DFT results

monoclinic HfO2, Y–Ta defect pair (Y_Hf–Ta_Hf), charge-state-specific ground-state geometry
functional: DD-r²SCAN
remark: the supercell may bias an open shell's anisotropy; not checked against measurements
slope of the formation energy with tensile biaxial strain in the (001) plane (charge -1, Fermi level at the valence band top): -121 meV/%
slope of the formation energy with tensile strain under uniaxial stress along [100] (charge -1, Fermi level at the valence band top): -81 meV/%

rutile SnO2 in P42/mnm, #136, Rh-on-Sn substitution (Rh_Sn), charge-state-specific ground-state geometry
functional: DFT (r2SCAN)
remark: the supercell may bias an open shell's anisotropy; not checked against measurements
slope of the formation energy with tensile biaxial strain in the (001) plane (charge +1, Fermi level at the valence band top): 99 meV/%
slope of the formation energy with tensile strain under uniaxial stress along [100] (charge +1, Fermi level at the valence band top): 20 meV/%

α-Al2O3 in R-3c, C on O's site next to La on Al's site, in its lowest form at each charge
functional: DFT (r2SCAN)
remark: the supercell may bias an open shell's anisotropy; not checked against measurements
slope of the formation energy with tensile biaxial strain in the (001) plane (charge -1, Fermi level at the valence band top): -868 meV/%
slope of the formation energy with tensile strain under uniaxial stress along [100] (charge -1, Fermi level at the valence band top, minimum over orientations): -332 meV/%
slope of the formation energy with tensile strain under uniaxial stress along [100] (charge -1, Fermi level at the valence band top, maximum over orientations): -286 meV/%

α-quartz SiO2, Hf–C defect pair (Hf_Si–C_Si), charge-state-specific ground-state geometry
functional: hybrid DFT (HSE06)
remark: the supercell may bias an open shell's anisotropy; not checked against measurements
slope of the formation energy with tensile biaxial strain in the (001) plane (charge +1, Fermi level at the valence band top): -86 meV/%
slope of the formation energy with tensile strain under uniaxial stress along [100] (charge +1, Fermi level at the valence band top, minimum over orientations): -46 meV/%
slope of the formation energy with tensile strain under uniaxial stress along [100] (charge +1, Fermi level at the valence band top, maximum over orientations): -31 meV/%

monoclinic Ga2O3, Fe–Cl defect pair (Fe_Ga–Cl_O), charge-state-specific ground-state geometry
functional: DFT (r2SCAN)
remark: the supercell may bias an open shell's anisotropy; not checked against measurements
slope of the formation energy with tensile biaxial strain in the (001) plane (charge 0): -180 meV/%
slope of the formation energy with tensile strain under uniaxial stress along [100] (charge 0): -29 meV/%

beta-Si3N4 in P63/m, P on Si's site next to Ti on Si's site, in its lowest form at each charge
functional: hybrid DFT (HSE06)
remark: the supercell may bias an open shell's anisotropy; not checked against measurements
slope of the formation energy with tensile biaxial strain in the (001) plane (charge 0): -66 meV/%
slope of the formation energy with tensile strain under uniaxial stress along [100] (charge 0, minimum over orientations): -57 meV/%
slope of the formation energy with tensile strain under uniaxial stress along [100] (charge 0, maximum over orientations): 14 meV/%

Si2N2O in Cmc21, #36, P–C defect pair (P_Si–C_N), charge-state-specific ground-state geometry
functional: DFT (r2SCAN)
remark: the supercell may bias an open shell's anisotropy; not checked against measurements
slope of the formation energy with tensile biaxial strain in the (001) plane (charge +1, Fermi level at the valence band top): 67 meV/%
slope of the formation energy with tensile strain under uniaxial stress along [100] (charge +1, Fermi level at the valence band top): 52 meV/%

c-In2O3, Mo–Al defect pair (Mo_In–Al_In), charge-state-specific ground-state geometry
functional: hybrid DFT (HSE06)
remark: not checked against measurements
slope of the formation energy with tensile biaxial strain in the (001) plane (charge +3, Fermi level at the valence band top, minimum over orientations): 88 meV/%
slope of the formation energy with tensile biaxial strain in the (001) plane (charge +3, Fermi level at the valence band top, maximum over orientations): 122 meV/%
slope of the formation energy with tensile strain under uniaxial stress along [110] (charge +3, Fermi level at the valence band top, minimum over orientations): 9 meV/%
slope of the formation energy with tensile strain under uniaxial stress along [110] (charge +3, Fermi level at the valence band top, maximum over orientations): 73 meV/%

MgO, Na–N defect pair (Na_Mg–N_O), charge-state-specific ground-state geometry
functional: hybrid DFT (HSE06)
remark: the supercell may bias an open shell's anisotropy; not checked against measurements
slope of the formation energy with tensile biaxial strain in the (001) plane (charge -1, Fermi level at the valence band top, minimum over orientations): -127 meV/%
slope of the formation energy with tensile biaxial strain in the (001) plane (charge -1, Fermi level at the valence band top, maximum over orientations): -119 meV/%
slope of the formation energy with tensile strain under uniaxial stress along [110] (charge -1, Fermi level at the valence band top, minimum over orientations): -60 meV/%
slope of the formation energy with tensile strain under uniaxial stress along [110] (charge -1, Fermi level at the valence band top, maximum over orientations): -57 meV/%